BaPd₁₂Si₆ (space group R3̄m, No. 166)
functional: r2SCAN
unscreened Drude plasma energy: 3.14 eV
minimum unscreened plasma energy over polarizations: 2.92 eV
lowest-energy plasmon: 16.10 eV
solar absorptivity of the opaque material: 45 %
daylight transmittance of a 10 nm film: 29 %
bandwidth of hyperbolic dispersion: 0.00 eV

NaBaP₃O₆N₃H₃ (space group C2/m, No. 12)
functional: r2SCAN
size of the Ba NMR quadrupolar coupling CQ: 34.5 MHz
Ba NQR frequency ν_NQR (highest line): 18.0 MHz

CeUO₄ (space group R3̄m, No. 166)
functional: r2SCAN+U
Ce spin moment magnitude (with SOC): 0.84 μ_B
U spin moment magnitude (with SOC): 0.87 μ_B

Sr₃Au₂ (space group R3̄, No. 148)
functional: r2SCAN
Im ε_inter at ħω = 0.5 eV: 55
Im ε_inter at ħω = 0.75 eV: 39
Im ε_inter at ħω = 1 eV: 33
Im ε_inter at ħω = 1.25 eV: 24
Im ε_inter at ħω = 1.5 eV: 18
Im ε_inter at ħω = 2 eV: 8.3